Within DFT (PBEsol), Na₃MoO₃F₃ (R3) is found to have a ΔEf of -2.45 eV/atom.

Within PET-OMat-S (machine-learned potential), SrMgZnGa2 (I-4m2) (remark: without LO-TO splitting) is found to have a maximum zone-center phonon frequency (no LO-TO splitting) of 229 cm-1.